Na4Mn3CrSe8 (space group No. 166) was studied in DFT-r2SCAN, where its mean Bader basin volume (Na) equals 9.5 Å³, its mean Bader basin volume (Mn) equals 11.4 Å³, its mean Bader basin volume (Cr) equals 10.8 Å³ and its mean Bader basin volume (Se) equals 32.1 Å³.

Within DFT-r2SCAN, Ba2PrSbO6 (space group Fm-3m) is found to have a mean Bader basin volume (Ba) of 24.2 Å³, a mean Bader basin volume (Pr) of 16.1 Å³, a mean Bader basin volume (Sb) of 8.7 Å³ and a mean Bader basin volume (O) of 14.7 Å³.

Within DFT-r2SCAN, ScNi2B2 (space group No. 139) is found to have a mean Bader basin volume (Sc) of 9.2 Å³, a mean Bader basin volume (Ni) of 11.1 Å³ and a mean Bader basin volume (B) of 9.6 Å³.

Within DFT-r2SCAN, Sr2RhAgC (space group No. 123) is found to have a mean Bader basin volume (Sr) of 19.6 Å³, a mean Bader basin volume (Rh) of 28.0 Å³, a mean Bader basin volume (Ag) of 35.0 Å³ and a mean Bader basin volume (C) of 14.9 Å³.

Within DFT-r2SCAN, CaPtSb (space group No. 62) is found to have a mean Bader basin volume (Ca) of 13.6 Å³, a mean Bader basin volume (Pt) of 27.8 Å³ and a mean Bader basin volume (Sb) of 25.6 Å³.

Within r²SCAN+rVV10, C12H14Cl2I4N2Pb (space group No. 14) is found to have a mean Bader basin volume (N) of 13.6 Å³, a mean Bader basin volume (H) of 5.2 Å³, a mean Bader basin volume (Pb) of 26.3 Å³, a mean Bader basin volume (C) of 11.2 Å³, a mean Bader basin volume (I) of 53.0 Å³ and a mean Bader basin volume (Cl) of 31.8 Å³.

Y2ReO5 (space group No. 87) was studied in DFT-r2SCAN, where its mean Bader basin volume (Y) equals 12.3 Å³, its mean Bader basin volume (Re) equals 12.6 Å³ and its mean Bader basin volume (O) equals 13.5 Å³.

Within DFT-r2SCAN, Mo3S4 (space group No. 2) is found to have a mean Bader basin volume (Mo) of 13.1 Å³ and a mean Bader basin volume (S) of 18.7 Å³.

Within r²SCAN+rVV10, C16H8F3NS3 (space group No. 2) is found to have a mean Bader basin volume (C) of 10.0 Å³, a mean Bader basin volume (H) of 6.5 Å³, a mean Bader basin volume (N) of 15.2 Å³, a mean Bader basin volume (S) of 24.9 Å³ and a mean Bader basin volume (F) of 15.2 Å³.

Within DFT-r2SCAN, HfNb3Co8 (space group P3m1) is found to have a mean Bader basin volume (Hf) of 13.1 Å³, a mean Bader basin volume (Nb) of 14.5 Å³ and a mean Bader basin volume (Co) of 12.7 Å³.

Within DFT-r2SCAN, KTaF6 (space group Fm-3m) is found to have a mean Bader basin volume (K) of 20.4 Å³, a mean Bader basin volume (Ta) of 8.6 Å³ and a mean Bader basin volume (F) of 17.2 Å³.

Within r²SCAN+rVV10, SiTe (silicon monotelluride) (space group No. 8) is found to have a mean Bader basin volume (Si) of 17.9 Å³ and a mean Bader basin volume (Te) of 43.6 Å³.

Within DFT-r2SCAN, Nb6Mo5Cu (space group No. 71) is found to have a mean Bader basin volume (Nb) of 15.1 Å³, a mean Bader basin volume (Mo) of 18.3 Å³ and a mean Bader basin volume (Cu) of 15.1 Å³.

Within DFT-r2SCAN, MoZnSn4 (space group No. 140) is found to have a mean Bader basin volume (Mo) of 18.2 Å³, a mean Bader basin volume (Zn) of 16.3 Å³ and a mean Bader basin volume (Sn) of 24.6 Å³.

Ag2TeO5 (space group Cc) was studied in DFT-r2SCAN, where its mean Bader basin volume (Ag) equals 17.6 Å³, its mean Bader basin volume (Te) equals 8.7 Å³ and its mean Bader basin volume (O) equals 12.9 Å³.

ZrCoRuSn (space group F-43m) was studied in DFT-r2SCAN, where its mean Bader basin volume (Zr) equals 13.0 Å³, its mean Bader basin volume (Co) equals 14.1 Å³, its mean Bader basin volume (Ru) equals 19.8 Å³ and its mean Bader basin volume (Sn) equals 18.0 Å³.

Within DFT-r2SCAN, Ba2Ge5N8 (space group No. 31) is found to have a mean Bader basin volume (Ba) of 24.5 Å³, a mean Bader basin volume (Ge) of 8.9 Å³ and a mean Bader basin volume (N) of 15.4 Å³.

Ba8RhZn2 (space group No. 12) was studied in r²SCAN+rVV10, where its mean Bader basin volume (Ba) equals 51.8 Å³, its mean Bader basin volume (Rh) equals 39.5 Å³ and its mean Bader basin volume (Zn) equals 45.4 Å³.

C8H13BaCoNO10 (space group P-1) was studied in r²SCAN+U+rVV10, where its mean Bader basin volume (Ba) equals 24.3 Å³, its mean Bader basin volume (Co) equals 10.0 Å³, its mean Bader basin volume (C) equals 6.5 Å³, its mean Bader basin volume (O) equals 15.9 Å³, its mean Bader basin volume (N) equals 8.9 Å³ and its mean Bader basin volume (H) equals 4.6 Å³.

FrRaP (space group No. 62) was studied in r²SCAN+rVV10, where its mean Bader basin volume (Fr) equals 43.6 Å³, its mean Bader basin volume (Ra) equals 34.5 Å³ and its mean Bader basin volume (P) equals 45.3 Å³.

Within DFT-r2SCAN, CuAgGa2 (space group No. 160) is found to have a mean Bader basin volume (Cu) of 13.5 Å³, a mean Bader basin volume (Ag) of 17.3 Å³ and a mean Bader basin volume (Ga) of 15.3 Å³.

Y4MnGa12 (space group No. 229) was studied in DFT-r2SCAN, where its mean Bader basin volume (Y) equals 15.5 Å³, its mean Bader basin volume (Mn) equals 14.2 Å³ and its mean Bader basin volume (Ga) equals 19.9 Å³.

Within r²SCAN+rVV10, RbHgInI4 (space group No. 12) is found to have a mean Bader basin volume (Rb) of 31.8 Å³, a mean Bader basin volume (Hg) of 44.3 Å³, a mean Bader basin volume (In) of 21.9 Å³ and a mean Bader basin volume (I) of 54.3 Å³.

Within DFT-r2SCAN, Y2AuSn (space group P21/m) is found to have a mean Bader basin volume (Y) of 17.1 Å³, a mean Bader basin volume (Au) of 33.5 Å³ and a mean Bader basin volume (Sn) of 36.4 Å³.